HSEsol gives the Al2Au3(100) surface [Pnma] (6.0 Å film) a calculated VBM–CBM gap of 0.0 eV.